DFT results

| compound | space group | system | theory | remark | work function [eV] |
|---|---|---|---|---|---|
| (001)-oriented Ag2 Al1 surface | C2/c, monoclinic | 11.5 Å thick film | DFT (r2SCAN) | - | 4.66 |
| La4PdAg3 | P4/mmm | (110) surface, 13.2 Å film | AM05 | - | 2.05 |
| (10-10)-oriented Al6 La2 Zn3 surface | P-62m, hexagonal | 13.4 Å thick film | r2SCAN+SOC | - | 3.69 |
| (10-10)-oriented Ba1 Gd1 O3 surface | R-3c, rhombohedral | 3.6 Å thick film | DFT-PBEsol | doubtful: the cells may differ in a second way, such as a distortion that only some of them made, so their differences needn't come from the stated change | 4.27 |